DFT results

| Formula | Case | Theory | Remark | Result |
|---|---|---|---|---|
| a-InGaZnO (In:Ga:Zn = 2:2:1) | O atom (bonded to 2 In and 1 Ga; 3.41 Å from the defect) at interstitial H (charge -1; as a hydroxyl; nearest metals In at 2.6 Å, In at 2.8 Å, In at 2.9 Å, Ga at 3.0 Å and In at 3.1 Å) | HSE06 on r2SCAN geometries | such values missed their lab check; a learned potential made the glass; the structure isn't a minimum in HSE06; metals trap two of the electrons, and in HSE06 such forms are almost never as stable as charge +1; includes a lasting rearrangement of the glass | ¹⁷O quadrupolar coupling constant C_Q 5.61 MHz |
| amorphous In-Ga-Zn oxide (In:Ga:Zn = 1:1:4) | O atom (bonded to 3 Zn at 1.88 to 1.91 Å), defect-free, quenched sample 2 | HSE06 on r2SCAN geometries | such values missed their lab check; a learned potential made the glass | ¹⁷O quadrupolar coupling constant C_Q 4.10 MHz |
| a-InGaZnO (In:Ga:Zn = 3:2:1) | O atom (bonded to 2 Ga and 1 Zn; to 1 In, 2 Ga and 1 Zn without the defect; 2.39 Å from the defect) at an O vacancy holding one H (charge +1; as H on metal; the missing O was bonded to 2 In and 2 Ga; nearest metals Ga at 2.1 Å, In at 2.2 Å, In at 2.2 Å, Ga at 2.4 Å and In at 3.5 Å) | HSE06 on r2SCAN geometries | such values missed their lab check; a learned potential made the glass | ¹⁷O quadrupolar coupling constant C_Q 4.00 MHz |
| non-crystalline In-Zn oxide of metal composition In:Zn = 1:3 | O atom (bonded to 1 In and 3 Zn; to 1 In and 4 Zn without the defect; 3.29 Å from the defect) at an O vacancy holding two H (charge 0; as two H on metals; the missing O was bonded to 1 In and 3 Zn; nearest metals Zn at 1.9 Å, Zn at 2.1 Å, Zn at 2.2 Å, In at 2.3 Å and Zn at 3.0 Å) | DFT-r2SCAN | such values missed their lab check; a learned potential made the glass | ¹⁷O quadrupolar coupling constant C_Q 2.01 MHz; quadrupole asymmetry parameter η 0.45 |